First-principles data

Formula & Case & Functional & Remark & Activation energy of the vacancy hop relative to that of Mo itself (difference in barriers minus vacancy binding) [eV] \\
\hline
Bi substituting for Mo in amorphous Mo$_2$C & site average & PBEsol on r²SCAN geometries & not checked against measurements; a learned potential made the glass; some hops end in hardly any well; some hops differ from the host atom's; only 2 sites gave a value; sites were chosen for an easy hop of the host's atom & -1.55 \\